formula	space group	case	method	remark	net spin moment of the cell [μB]	largest spin moment on one atom [μB]
As1 K1 Mg1	No. 59	lithium-on-magnesium substitution (Li_Mg), at a (100) biaxial strain of -3% (ordered structure's axes), site fraction 1/8	GGA-PBE	doubtful: the moment doesn't fit the electron count, so bands are partly filled on this k-mesh	0.699	0.044
ordered In0.25Ga0.75Te	No. 156	chlorine-on-tellurium substitution (Cl_Te) (site 2 of 4), doped with 25% chlorine	PBE+rVV10L	doubtful: the moment doesn't fit the electron count, so bands are partly filled on this k-mesh	0.732	0.166